Formula & Space group & System & Functional & LDA energy relative to the lower-energy structure reported for its trial [meV/atom] \\
\hline
sodium chromate & Fd-3m, #227 & compare: structure & LDA against the same structure & 16 \\
LiOH·H$_2$O & P2, #3 & compare: structure & LDA against the same structure & 103 \\
TlCuS & P4/nmm, #129 & compare: structure & LDA against the same structure & 18 \\
potassium hexafluoroniobate & P-31c, #163 & compare: structure & LDA against the same structure & 22 \\
Na2S & Pnma & compare: structure & LDA against the same structure & 27 \\
Mg(OH)2 & Fdd2 & compare: structure & LDA against the same structure & 15 \\
CsYCdTe$_3$ & R3m, #160 & compare: structure & LDA against the same structure & 43 \\
lead tungstate & I4$_1$/amd, #141 & compare: structure & LDA against the same structure & 74 \\